Calculated properties

When the Ce-Ni-Ga compound Ce<sub>4</sub>Ni<sub>3</sub>Ga<sub>16</sub> (P4/mmm) is calculated with DFT-r2SCAN, the E<sub>f</sub> is -0.54 eV/atom.

When Na<sub>Hg</sub> in magnesium mercury sulfide (MgHg<sub>2</sub>S<sub>3</sub>) (Imm2) is calculated with r2SCAN+rVV10, against HSE06's band edges, the energy separation between the deepest defect level and the nearest band edge is 0.18 eV, the defect donor level below the conduction band edge is 1.35 eV and the depth of the impurity acceptor level above the top of the valence band is 0.18 eV.

We ran DFT-r2SCAN on the (110) face of Zr-Rh-Cu compound ZrRh<sub>2</sub>Cu (P4/mmm) and found that its surface energy γ is 2.24 J/m2.

When GeSiTe<sub>3</sub> (P-31m) is calculated with r2SCAN+rVV10, the E<sub>f</sub> is -0.07 eV/atom.

When MgSi16O32 (P2/m) is calculated with DFT-r2SCAN, the shear elastic modulus is 21 GPa and the Young's modulus is 47 GPa.

We ran DFT-HSE06 on Zr<sub>3</sub>Sb<sub>4</sub>O<sub>12</sub> (Ccc2) and found that its magnetic moment is 0.00 μB per atom.

When Sb<sub>Pt</sub> in α-PtO<sub>2</sub> (P-3m1) is calculated with r2SCAN+rVV10, against HSE06's band edges, the defect donor level below the conduction band edge is 0.54 eV, the energy separation between the deepest defect level and the nearest band edge is 0.54 eV, the defect emission peak energy is 1.81 eV and the defect capture barrier E<sub>b</sub> (classical) is 1.31 eV.

When UTc2Ni (P4/mmm) is calculated with DFT-r2SCAN, the calculated density is 13.57 g cm⁻³, the decomposition energy (negative if stable) is 5 meV per atom, the cohesive energy E<sub>c</sub> is 5.83 eV/atom and the electronic density of states at the Fermi level N(E<sub>F</sub>) is 0.87 per eV per atom.

We ran DFT-r2SCAN on NaAsO2NH (R-3) and found that its calculated density is 3.17 g cm⁻³, its decomposition energy (negative if stable) is 152 meV per atom and its cohesive energy E<sub>c</sub> is 3.81 eV/atom.

When Sc6Ni24Ge12B (P2/m) (no spin) is calculated with DFT-r2SCAN, the mean atomic volume is 13.1 Å^3/atom.

We ran DFT-r2SCAN on PbGe<sub>3</sub>Se<sub>4</sub> (R3m) and found that its r2SCAN high-frequency relative permittivity is 17.00.

We ran r2SCAN+rVV10 on rubidium selenide (Rb<sub>2</sub>Se<sub>2</sub>) (P-62m) (remark: with most of the surface rearranged) and found that its elongation ratio of the Wulff shape is 1.03, its flatness of the crystal's equilibrium form is 1, its fraction of the Wulff shape covered by the predominant {hkl} family is 51 %, its surface energy weighted by Wulff facet area fractions is 0.29 J/m2, its 5 nm particle formation energy is -1.016 eV/atom and its ECS sphericity is 0.934.

We ran r2SCAN+rVV10 on the Mg-Ag compound Mg<sub>3</sub>Ag<sub>2</sub> (I4/mmm) and found that its bulk modulus K is 63 GPa.

We ran a fit to the RPA's screening (on r2SCAN's bands) on silver mercury oxide (Ag<sub>2</sub>HgO<sub>2</sub>) (P4<sub>3</sub>2<sub>1</sub>2) and found that its screening parameter is 1.34 Å⁻¹.

We ran r2SCAN+rVV10 on sodium lanthanum copper telluride (Na<sub>2</sub>LaCu<sub>2</sub>Te<sub>4</sub>) (C2/m) and found that its bulk modulus K is 25 GPa.

When the (100) face of gallium aluminum phosphide (Ga<sub>3</sub>AlP<sub>4</sub>) (P-43m) is calculated with the study of adsorption in HSE06+D4 (starting from r2SCAN's structures), the adsorption energy E<sub>ads</sub> of CO calculated using HSE06 with the D4 dispersion correction is -0.27 eV.

We ran DFT-HSE06 on Cs2NaLaH6 (Fm-3m) and found that its E<sub>f</sub> is -0.26 eV/atom.

When F<sub>i</sub> in calcium tin oxide (Ca<sub>2</sub>SnO<sub>4</sub>) (Pbam) is calculated with DFT-r2SCAN, the relaxation volume Ω<sub>rel</sub> of an interstitial fluorine atom is 5.1 Å³ and the net cell magnetic moment change ΔM for one added F atom is 0.99 μ_B.

When the (0 0 1) CeRu2B surface (Pnma) is calculated with RPBE (remark: on (001), next to B, Ce and Ru, at a higher saddle than the lowest, with the bond at 1.74 Å), the RPBE transition-state energy for N<sub>2</sub> dissociation is 1.384 eV.

When barium zinc germanide (Ba<sub>2</sub>ZnGe<sub>3</sub>) (Fmmm) is calculated with DFT-r2SCAN, the average formation energy E<sub>f</sub> for a vacancy set is 1.01 eV.

We ran RPBE on zirconium nitride (Zr<sub>5</sub>N<sub>2</sub>) (C2/c) and found that its H adsorption energy (RPBE) is -1.06 eV.

When the (211) face of cubic BaNbO<sub>3</sub> is calculated with DFT-r2SCAN, the work function φ is 2.55 eV.

We ran DFT-r2SCAN on F<sub>i</sub> in ruthenium silicide (RuSi<sub>2</sub>) (Cmce) and found that its binding energy of a single interstitial F atom is -0.50 eV and its net cell magnetic moment change ΔM for one added F atom is 1 μ_B.

We ran DFT-r2SCAN on hafnium zirconium oxide (HfZrO<sub>4</sub>) (P-4m2) and found that its shear elastic modulus is 63 GPa and its Young's modulus is 171 GPa.